Crystal  Space group  Case  Functional  Computed minimum direct energy gap [eV]
CsKPtF6  F-43m  +1% uniaxial strain along [111]  rSCAN  3.224
rhombohedral CdY2P2Br2  R3m  -  HSE  1.253
Cs2NaYCl6  Fm-3m  -  HSE06@PBE  6.738
monoclinic BaSO3  P2_1/m  -  HSE06@PBE  5.834